First-principles data

* MnP-type MoAs (Pnma), (100) surface, 12.1 Å film: r2SCAN meta-GGA near-Fermi-level density of states (DOS, window half-width ≈ 0.2 eV) 0.704 states/eV per atom
* tetragonal AlCrMo (I4mm), (110)-oriented surface, slab thickness = 8.7 Å: DFT (PBE) (remark: doubtful) near-Fermi-level density of states (DOS, window half-width ≈ 0.2 eV) 0.789 states/eV per atom
* tetragonal Al₃CoTi₂ (P4mm), (110)-oriented surface, slab thickness = 4.1 Å: r2SCAN meta-GGA near-Fermi-level density of states (DOS, window half-width ≈ 0.2 eV) 1.042 states/eV per atom
* NiCu5 (C2/m): r2SCAN+rVV10 near-Fermi-level density of states (DOS, window half-width ≈ 0.2 eV) 0.398 states/eV per atom
* rock-salt AlAs (Fm-3m), (001) surface, 10.6 Å film: PBE+D3(BJ) near-Fermi-level density of states (DOS, window half-width ≈ 0.2 eV) 0.371 states/eV per atom
* Heusler AlAu₂Mn, (110)-oriented surface, slab thickness = 9.0 Å: DFT (PBE) near-Fermi-level density of states (DOS, window half-width ≈ 0.2 eV) 0.465 states/eV per atom, spin polarization around the Fermi energy -27.46 %, largest on-site spin moment 3.958 μ_B
* rock-salt TiC (Fm-3m), (001) surface, 8.6 Å film: revPBE near-Fermi-level density of states (DOS, window half-width ≈ 0.2 eV) 0.177 states/eV per atom
* monoclinic Al₄Ni₃ (C2/m), (001)-oriented surface, slab thickness = 9.1 Å: r2SCAN meta-GGA (remark: doubtful) near-Fermi-level density of states (DOS, window half-width ≈ 0.2 eV) 0.534 states/eV per atom
* tetragonal WP (I4₁md), (100)-oriented surface, slab thickness = 8.0 Å: WC near-Fermi-level density of states (DOS, window half-width ≈ 0.2 eV) 0.503 states/eV per atom
* orthorhombic VTiSi₄ (F222), (110)-oriented surface, slab thickness = 8.1 Å: optB86b-vdW near-Fermi-level density of states (DOS, window half-width ≈ 0.2 eV) 0.672 states/eV per atom
* trigonal SnTiSe (P3m1), (112̄0)-oriented surface, slab thickness = 6.7 Å: DFT-LDA near-Fermi-level density of states (DOS, window half-width ≈ 0.2 eV) 0.831 states/eV per atom
* hexagonal Cu₅W (P6₃22), (101̄0)-oriented surface, slab thickness = 11.6 Å: DFT (PBE) near-Fermi-level density of states (DOS, window half-width ≈ 0.2 eV) 0.783 states/eV per atom
* hexagonal MoP, (112̄0)-oriented surface, slab thickness = 8.0 Å: DFT (PBE) near-Fermi-level density of states (DOS, window half-width ≈ 0.2 eV) 0.933 states/eV per atom
* orthorhombic NiTiSi₂ (Pmmn), (100)-oriented surface, slab thickness = 5.8 Å: DFT (PBE) near-Fermi-level density of states (DOS, window half-width ≈ 0.2 eV) 0.537 states/eV per atom
* tetragonal NiCo₃ (P4/mmm), (110)-oriented surface, slab thickness = 5.2 Å: DFT (PBEsol) near-Fermi-level density of states (DOS, window half-width ≈ 0.2 eV) 1.477 states/eV per atom, spin polarization around the Fermi energy -81.49 %, largest on-site spin moment 1.844 μ_B
* cubic MnCo₃ (Pm3̄m): DFT (PBEsol) (remark: doubtful) near-Fermi-level density of states (DOS, window half-width ≈ 0.2 eV) 1.922 states/eV per atom, Fermi-surface average of v_F 2.176 10⁵ m/s
* RuCoGeSi (P21): DFT (PBEsol) near-Fermi-level density of states (DOS, window half-width ≈ 0.2 eV) 0.481 states/eV per atom, spin polarization around the Fermi energy -21.59 %, largest on-site spin moment 0.743 μ_B
* fluorite-type CoSi₂, (111)-oriented surface, slab thickness = 18.4 Å: r2SCAN meta-GGA near-Fermi-level density of states (DOS, window half-width ≈ 0.2 eV) 0.457 states/eV per atom
* 2H-Ag: DFT (PBEsol) near-Fermi-level density of states (DOS, window half-width ≈ 0.2 eV) 0.296 states/eV per atom
* monoclinic HfZrSi₂ (P2₁/m), (010)-oriented surface, slab thickness = 7.5 Å: DFT (PBEsol) near-Fermi-level density of states (DOS, window half-width ≈ 0.2 eV) 0.463 states/eV per atom
* monoclinic Mo₂WNbS₈ (Cm), two-dimensional structure, 1-layer: PBE+D3(BJ) near-Fermi-level density of states (DOS, window half-width ≈ 0.2 eV) 0.322 states/eV per atom
* bcc Li, (110)-oriented surface, slab thickness = 14.6 Å: PBE+D3(BJ) near-Fermi-level density of states (DOS, window half-width ≈ 0.2 eV) 0.482 states/eV per atom
* CSi3 (R3m): r2SCAN meta-GGA near-Fermi-level density of states (DOS, window half-width ≈ 0.2 eV) 0.155 states/eV per atom, Fermi-surface average of v_F 6.337 10⁵ m/s
* B2 AlSc (Pm3̄m), (110)-oriented surface, slab thickness = 7.1 Å: r2SCAN meta-GGA near-Fermi-level density of states (DOS, window half-width ≈ 0.2 eV) 0.908 states/eV per atom
* tetragonal MoGeSi (I4mm), (110)-oriented surface, slab thickness = 9.2 Å: BLYP near-Fermi-level density of states (DOS, window half-width ≈ 0.2 eV) 0.555 states/eV per atom
* MoWSi₄, film, in (100) orientation,, thickness ≈ 8 Å, indexed as {001} in the underlying tetragonal cell, Ge substituted for the outermost Si: DFT (PBE) near-Fermi-level density of states (DOS, window half-width ≈ 0.2 eV) 0.583 states/eV per atom
* monoclinic TiHf (Cm), (010)-oriented surface, slab thickness = 4.6 Å: DFT (PBEsol) near-Fermi-level density of states (DOS, window half-width ≈ 0.2 eV) 1.581 states/eV per atom
* rhombohedral TiZrC₂ (R3̄m), (112̄0)-oriented surface, slab thickness = 4.8 Å: DFT (PBE) near-Fermi-level density of states (DOS, window half-width ≈ 0.2 eV) 0.490 states/eV per atom
* hexagonal close-packed Ir, (101̄0)-oriented surface, slab thickness = 9.4 Å: WC near-Fermi-level density of states (DOS, window half-width ≈ 0.2 eV) 1.161 states/eV per atom
* Hf2Ta3C5 (Immm), (010) surface, 9.0 Å film: DFT (PBEsol) near-Fermi-level density of states (DOS, window half-width ≈ 0.2 eV) 0.215 states/eV per atom
* Li3ZnSn (R3m), (11-20) surface, 6.8 Å film: DFT (PBEsol) (remark: doubtful) near-Fermi-level density of states (DOS, window half-width ≈ 0.2 eV) 0.263 states/eV per atom
* monoclinic Ga₃Pd₇ (C2/m), (010)-oriented surface, slab thickness = 4.1 Å: DFT (PBE) near-Fermi-level density of states (DOS, window half-width ≈ 0.2 eV) 0.471 states/eV per atom